DFT results

compound & space group & method & magnetisation [T] & spin polarisation at Fermi level [%] & expt. \\
\hline
tetragonal SnZn2Rh4Fe & P4/mmm & r²SCAN & 0.47 & -18 & - \\
rhombohedral Ni3Fe2 & R-3m & r²SCAN & 1.64 & -66 & Fe0.4Ni0.6 (alloy, Fm-3m): saturation moment per atom 1.45 μB \\